Calculated properties

BN, primary N recoil, h-BN structure, bonded to 3 B, 192-atom cell, 0 K, r2SCAN+rVV10 lattice parameters, PKA direction [1 -0.55 -0.45 -0.43] in four-index notation, 45° off-bond, 0.6 Å impact parameter on the N atom 5.0 Å ahead, individual trajectory, recoil energy 24.8 eV | r2SCAN molecular dynamics | potential energy over the perfect crystal's (at 2.43 fs): 3.62 eV | potential energy over the perfect crystal's (at 3.67 fs): 6.30 eV | potential energy over the perfect crystal's (at 5.65 fs): 7.99 eV | potential energy over the perfect crystal's (at 7.88 fs): 9.89 eV | potential energy over the perfect crystal's (at 12.05 fs): 13.94 eV | potential energy over the perfect crystal's (at 17.11 fs): 16.31 eV
Sb2Te3, primary Te recoil, tetradymite-type (R-3m), 3-fold Sb coordination of the PKA, 140 atoms, 0 K, r2SCAN+rVV10 lattice constants, PKA direction [0.93 -1 0.07 0.06] in four-index hexagonal notation, 19° from the nearest PKA→neighbour bond vector, passing 1.0 Å from the Sb atom 2.8 Å along its path, one run with E_PKA = 18.8 eV | HSE06 on r2SCAN geometries (remark: not checked against measurements) | potential energy over the perfect crystal's (at the trajectory's highest frame): 10.59 eV